First-principles data

silver ferrite (AgFeO<sub>2</sub>) (I-42d) by r²SCAN+U => strain at the best simple match to Ni(001) that keeps its symmetry 3.0 %
bismuth ferrite (BiFeO<sub>3</sub>) (P4mm) by r²SCAN+U => strain at the best simple match to Ni(001) that keeps its symmetry 6.5 %
K<sub>3</sub>Mn<sub>2</sub>Cl<sub>7</sub> (potassium manganese chloride) (I4/mmm) by r²SCAN+U => strain at the best simple match to Ni(001) that keeps its symmetry 2.1 %
KMnCl<sub>2</sub> (potassium manganese chloride) (P4/mmm) by r²SCAN+U => strain at the best simple match to Ni(001) that keeps its symmetry 1.0 %